Formula; Case; Method; Remark; Result
CF2 on Ge(111) whose top Ge atoms each carry one H; coverage 0.80 per nm², intact; RPBE-D3//r²SCAN+rVV10; "not checked against measurements; at best metastable, as a reacted form is lower in r2SCAN+rVV10"; adsorbate binding energy Eb (more negative = stronger binding) -0.25 eV
HCOOH adsorbed on Mo(321) with a precoverage of 3.0 (CH3)3CN nm⁻²; 1.67 nm² cell; rev-vdW-DF2; "this method missed its lab check on clean surfaces; the layer rearranges into a lower form than its reference; the search may have missed a lower arrangement of the layer"; adsorption energy ΔE_ads (exothermic negative) -1.41 eV
Si2H6 adsorbed on the Si-terminated (112) surface of tetragonal WSi2 precovered with Si at 9.6 nm⁻²; 1.24 nm² cell; r²SCAN+rVV10//rev-vdW-DF2; "the same calculation in rev-vdW-DF2 missed its lab check on clean surfaces; the surface itself rearranges"; "adsorption energy ΔE_ads (exothermic negative) -0.73 eV; coverage-induced change in adsorption energy from the clean surface (positive if weaker) -0.34 eV"
NH3 on Ir(100); -; RPBE//rev-vdW-DF2; the same calculation in rev-vdW-DF2 missed its lab check; adsorption energy ΔE_ads (exothermic negative) -0.86 eV
Ta(NtBu)(NEt2)3 adsorbed on hydroxylated β-Ga2O3(010), with 5.8 terminal OH and 5.8 bridging OH per nm²; coverage 0.49 per nm², intact; r²SCAN+rVV10 in VASP; "not checked against measurements; at best metastable, as a reacted form is lower in r2SCAN+rVV10"; adsorbate binding energy Eb (more negative = stronger binding) -1.50 eV
HCOOH adsorbed on Rh(111) with a precoverage of 3.0 CH2CHCH2 nm⁻²; 1.01 nm² cell; optB88-vdW//rev-vdW-DF2; the same calculation in rev-vdW-DF2 missed its lab check on clean surfaces; adsorption energy ΔE_ads (exothermic negative) -0.67 eV
RuF4 adsorbed on Al-terminated RuAl(100) precovered with 7.4 C per nm²; 1.07 nm² cell; r²SCAN+rVV10//rev-vdW-DF2; "the same calculation in rev-vdW-DF2 missed its lab check on clean surfaces; the surface itself rearranges; the layer rearranges into a lower form than its reference; the search may have missed a lower arrangement of the layer"; "adsorption energy ΔE_ads (exothermic negative) -8.27 eV; coverage-induced change in adsorption energy from the clean surface (positive if weaker) 0.23 eV"
WF6 adsorbed on fluorinated rutile GeO2(110) with 5.6 terminal and 5.6 bridging F per nm²; coverage 0.93 per nm², intact; HSE06-D3//r²SCAN+rVV10; "not checked against measurements; depends on the slab's thickness"; adsorbate binding energy Eb (more negative = stronger binding) -0.37 eV
SF4 adsorbed on bare monoclinic ZrO2(-111); coverage 0.75 per nm², intact; r²SCAN+rVV10; "not checked against measurements; at best metastable, as a reacted form is lower in r2SCAN+rVV10"; adsorbate binding energy Eb (more negative = stronger binding) -0.93 eV
O2 adsorbed on GaAs(110) carrying a single OH on every top-layer Ga and a single H on every top-layer As; coverage 0.74 per nm², intact; r²SCAN+rVV10; "not checked against measurements; the surface is metastable, as it has a lower form; a bond of the surface opens"; adsorbate binding energy Eb (more negative = stronger binding) -0.55 eV
SiMe4 adsorbed on 4H-SiC(0001), with one H on each top Si atom; coverage 1.02 per nm², intact; rev-vdW-DF2//r²SCAN+rVV10; not checked against measurements; adsorbate binding energy Eb (more negative = stronger binding) -0.27 eV
RhCl3 adsorbed on the (110) face of RhAl terminated by both aluminum and rhodium and already bearing 15.8 rhodium adatoms per square nanometer; 1.01 nm² cell; rev-vdW-DF2; "this method missed its lab check on clean surfaces; the surface itself rearranges; it may split as it lands"; adsorption energy ΔE_ads (exothermic negative) -5.28 eV